Simulation summary

ScIn3GaN5 in R3m; HSE06 hybrid DFT; calculated Eg (direct): 1.325 eV
rhombohedral ordered PbS0.6Se0.4 in R-3m, -4.5% uniaxial deformation along [0001]; BEEF-vdW; calculated Eg (direct): 0.554 eV
cubic KNa2P in Fm-3m; B3PW91; calculated Eg (direct): 2.269 eV
diamond cubic Sn, +4.5% equibiaxial strain in (001), other strain components zero; HSE06 hybrid DFT (remark: doubtful); calculated Eg (direct): 0.328 eV [observed: unstrained Sn (α (gray tin), Fd-3m): band gap = 0.0 eV (zero-gap)]